| compound | symmetry | system | method | remark | formation energy relative to that of Cr's most stable site (extreme Co-rich limit, where a native defect costs no energy) [eV] | formation energy relative to that of Cr's most stable site (extreme Si-rich limit, where a native defect costs no energy) [eV] | formation energy relative to that of Cr's most stable site (chemical potentials midway between their two extremes) [eV] |
|---|---|---|---|---|---|---|---|
| CoSi2 | Fm-3m | Cr substitutional on Si | RPBE | not checked against measurements | 0.77 | 1.23 | 1.00 |